| formula | system | functional | remark | change in electron barrier height at the top interface relative to the stoichiometric interface [eV] |
|---|---|---|---|---|
| slab of hexagonal wurtzite Al0.67Sc0.33N(0001) in contact on both sides with the (0001) surface of short-circuited ruthenium electrodes | 8 cation planes thick, ordered alloy with zigzag chains of the rarer cation, hcp Ru strained to fit the film, abrupt single-domain model, with 1/3 N removed for each outermost cation at its top interface, polarized toward the top interface | LDA on r²SCAN+rVV10 geometries | not checked against measurements | -0.85 |
| slab of Pca2_1 Hf0.5Zr0.5O2(111) in contact on both sides with the (111) surface of short-circuited iridium electrodes | 6 cation planes thick, ordered alloy, fcc Ir strained to fit the film, abrupt single-domain model, polarization counted from cubic fluorite, with 1/2 N added for each outermost cation at its top interface, polarized away from the top interface | TASK on r²SCAN+rVV10 geometries | not checked against measurements | 0.77 |
| polar Pca2_1 HfO2(001) slab between the Ti faces of two TiN(111) electrodes shorted together | 8 cation planes thick, rock-salt TiN strained to fit the film, abrupt single-domain model, polarization counted from cubic fluorite, with 1/2 O added for each outermost cation at its top interface, polarized toward the top interface | r²SCAN+rVV10 | not checked against measurements | -0.39 |
| T-phase (P4mm) BaTiO3 (001) layer between two grounded Pt (001) contacts | 17 cation planes, BaO-terminated, fcc Pt strained to the film, abrupt single-domain model, Pb in place of all the outermost cations at the top interface, polarized toward the top interface | PBEsol on r²SCAN+rVV10 geometries | not checked against measurements | -0.45 |
| ferroelectric o-phase (Pca21) ZrO2 (001) layer between two grounded W (110) contacts | 8 cation planes thick, bcc W strained to fit the film, abrupt single-domain model, polarization counted from cubic fluorite, with 1/2 F added for each outermost cation at its top interface, polarized toward the top interface | TASK on r²SCAN+rVV10 geometries | not checked against measurements | -0.21 |
| ferroelectric o-phase (Pca21) HfO2 (001) layer between two grounded W (110) contacts | 8 cation planes thick, bcc W strained to fit the film, abrupt single-domain model, polarization counted from cubic fluorite, with 1/2 O removed for each outermost cation at its top interface, polarized toward the top interface | RPBE on r²SCAN+rVV10 geometries | not checked against measurements | -0.81 |
| ferroelectric o-phase (Pca21) ZrO2 (111) layer between two grounded Ru (0001) contacts | 6 cation planes thick, hcp Ru strained to fit the film, abrupt single-domain model, polarization counted from cubic fluorite, with 1/2 O removed and 1/2 N added for each outermost cation at its top interface, polarized away from the top interface | RPBE on r²SCAN+rVV10 geometries | not checked against measurements | -0.08 |
| slab of Pca2_1 Hf0.5Zr0.5O2(111) in contact on both sides with the (111) surface of short-circuited platinum electrodes | 6 cation planes thick, ordered alloy, fcc Pt strained to fit the film, abrupt single-domain model, polarization counted from cubic fluorite, with 1/2 O removed for each outermost cation at its top interface, polarized away from the top interface | TASK on r²SCAN+rVV10 geometries | not checked against measurements; an electrode reconstructed in the reference capacitor | -0.36 |